DFT results

Cs2Zn3S4 (space group C222) by r2SCAN+rVV10 => magnetization M 0.00 μB/atom
−2.4%-strained heterostructure on GaN with an 8 ML nitride barrier ordered Al/Al/Al/Ga/Al/Al/Ga/Al, Ti on top and In incorporated in channel monolayer 2 by PBE (remark: planes in order from the GaN) => 2DEG density 13.5 10¹²/cm², ⟨Φ_B⟩ 1.46 eV, depth of the two-dimensional electron gas 3.81 angstrom
Pb2Pd (space group P-3m1, no. 164) by DFT (r2SCAN) => magnetization M 0.00 μB/atom
AlInO3 (space group Pnma, no. 62) by DFT (r2SCAN) => ρ 6.44 g/cm³, decomposition energy ΔE_d (compound minus competing phases) 46 meV/atom, cohesive energy E_c 5.44 eV atom⁻¹